Calculated properties

Cu₄PbP₁₀ (#160)
functional: r²SCAN shifted to the HSE06 gap
calculated absorption onset energy minus bandgap: 0.75 eV
direct-transition absorption onset at α = 10 × 10⁴ cm⁻¹: 2.16 eV
direct absorption coefficient at 589 nm: 6.5 per μm
ideal solar cell efficiency η (thickness L = 0.5 μm, direct absorption): 13.7 %

C₁₄H₉BrN₄O (#12)
functional: r²SCAN+rVV10
electron band mass: 2.10 mₑ

CuAlSeS (#24)
functional: r²SCAN
cell volume per atom: 19.9 Å^3/atom

C₁₇H₁₂Cl₄N₂O₄ (#2)
functional: r²SCAN+rVV10
2p-projected electron count per N site in the occupied bands: 3.4
normalized first moment of the occupied N 2p projected density of states about the VBM: -6.89 eV
3p-projected electron count per Cl site in the occupied bands: 5.1
normalized first moment of the occupied Cl 3p projected density of states about the VBM: -3.11 eV

HfCoSi3 (Cmmm)
functional: r²SCAN
single-crystal elastic constant C44: 90.1 GPa
single-crystal elastic constant C55: 90.5 GPa
single-crystal elastic constant C66: 106 GPa

CuFe₂Ti₃(PO₄)₆ (#1)
functional: r²SCAN+U
valence-band separation Ev1 − Ev2 within the VBM spin channel: 0.83 eV
ΔE to VB top of opposite spin: 0.28 eV

Mg₂CrTaO₆ (#11)
functional: r²SCAN+U
mean Mg Bader volume: 4.9 Å3
mean Cr Bader volume: 7.7 Å3
mean Ta Bader volume: 8.8 Å3
mean O Bader volume: 12.6 Å3

TlCr₂V₃S₈ (#8)
functional: r²SCAN
6s-projected electron count per Tl site in the occupied bands: 1.8
normalized first moment of the occupied Tl 6s projected density of states about the VBM: -5.06 eV
6p-projected electron count per Tl site in the occupied bands: 0.9
3d-projected electron count per Cr site in the occupied bands: 4.7
normalized first moment of the occupied Cr 3d projected density of states about the VBM: -2.58 eV
3d-projected electron count per V site in the occupied bands: 3.7

C₆H₅IN₂O₂ (#2)
functional: r²SCAN+rVV10
single-crystal elastic constant C11: 21.0 GPa
single-crystal elastic constant C12: 9.8 GPa
single-crystal elastic constant C13: 11.6 GPa
single-crystal elastic constant C22: 18.3 GPa
single-crystal elastic constant C23: 20.0 GPa
single-crystal elastic constant C33: 52.0 GPa

MgNiRuSn (#216)
functional: r²SCAN
volume-normalized absorption cross section of a small nanosphere in water (400–700 nm): 20 μm²/μm³
volume-normalized absorption cross section of a small nanosphere in water (700–1350 nm): 6.7 μm²/μm³

Ca₃Au₈Sb (#160)
functional: r²SCAN
cell volume per atom: 21.1 Å^3/atom

Sr2Mg3Ir2 (C2/m)
functional: r²SCAN
interband part of Im ε(ω) at a photon energy of 3 eV: 8.2
interband part of Im ε(ω) at a photon energy of 5 eV: 3.7

Bi₃O₄F (#5)
functional: r²SCAN
6s-projected electron count per Bi site in the occupied bands: 1.7
normalized first moment of the occupied Bi 6s projected density of states about the VBM: -8.21 eV
6p-projected electron count per Bi site in the occupied bands: 1.4
normalized first moment of the occupied Bi 6p projected density of states about the VBM: -3.53 eV
2p-projected electron count per O site in the occupied bands: 5.0
normalized first moment of the occupied O 2p projected density of states about the VBM: -2.53 eV

ThPoS (Pnma)
functional: r²SCAN+rVV10 shifted to the HSE06 gap
calculated absorption onset energy minus bandgap: 0.43 eV
direct-transition absorption onset at α = 10 × 10⁴ cm⁻¹: 2.13 eV
direct absorption coefficient at 589 nm: 9.1 per μm
ideal solar cell efficiency η (thickness L = 0.5 μm, direct absorption): 13.9 %

BaMg₂Zn (#160)
functional: r²SCAN
total magnetic moment per atom: 0.09 μB per atom

C₈H₆BrCl₃O (#2)
functional: r²SCAN+rVV10
2p-projected electron count per C site in the occupied bands: 2.6
normalized first moment of the occupied C 2p projected density of states about the VBM: -5.08 eV
1s-projected electron count per H site in the occupied bands: 0.7
normalized first moment of the occupied H 1s projected density of states about the VBM: -5.59 eV
2p-projected electron count per O site in the occupied bands: 4.3
normalized first moment of the occupied O 2p projected density of states about the VBM: -4.19 eV

Sc₂VO₅ (#33)
functional: r²SCAN+U
mh* (∥ c): 7.1 mₑ
effective hole mass parallel to a: 8.1 mₑ

Ce₈CoS₁₇ (#12)
functional: r²SCAN
maximum sphere-projected spin moment: 0.57 μ_B

MgNiSn₄ (#140)
functional: r²SCAN
magnitude of the Ni quadrupole coupling constant: 9.45 MHz
frequency of the uppermost Ni NQR line: 4.73 MHz
Sn-site Vzz: -4.35 ×10²¹ V/m²
asymmetry parameter of the electric field gradient at Sn: 0.59

Y₂Ir₆B (#225)
functional: r²SCAN
remark: metallic, and in good metals electrons carry most of the heat
Wiedemann–Franz estimate of the electron thermal conductivity in PBEsol at 300 K: 90 W/(m·K)
Pugh's ratio B/G: 1.95
longitudinal sound velocity: 4.99 km/s
shear sound velocity: 2.76 km/s
average sound velocity: 3.07 km/s
θ_Debye: 368 K
lower limit of lattice thermal conductivity: 0.95 W/(m·K)

scheelite-type AgTcO₄
functional: r²SCAN
electron mass m* in the basal (ab) plane: 1.2 mₑ
effective mass of electrons along the crystallographic c axis: 2.2 mₑ

Y4InSnC2 (P-6m2)
functional: r²SCAN
mean Y Bader volume: 16.0 Å3
mean In Bader volume: 39.1 Å3
mean Sn Bader volume: 38.0 Å3
mean C Bader volume: 20.4 Å3

Sc₄Sb₂PS (#10)
functional: r²SCAN
single-crystal elastic constant C44: 68.8 GPa
single-crystal elastic constant C55: 68.5 GPa
single-crystal elastic constant C66: 50.9 GPa
single-crystal elastic constant C15: -16.0 GPa
single-crystal elastic constant C25: 15.4 GPa
single-crystal elastic constant C35: -0.3 GPa

C7H5BrCl2O2 (P-1)
functional: r²SCAN+rVV10
convex hull distance ΔE_hull: 275 meV per atom
cohesive energy (E_coh): 4.69 eV atom⁻¹
calculated density: 2.15 g/cm3